VSn (R-3m, rhombohedral)
functional: PBEsol+DMFT
highest long-lived on-site d-electron moment in the paramagnetic (PM) phase: 1.447 μ_B
max. instantaneous d moment: 2.418 μ_B
quasiparticle mass enhancement 1/Z: 2.531

SrTiPt (P4/nmm, tetragonal)
functional: PBEsol+DMFT
highest long-lived on-site d-electron moment in the paramagnetic (PM) phase: 0.228 μ_B
max. instantaneous d moment: 1.667 μ_B
quasiparticle mass enhancement 1/Z: 1.147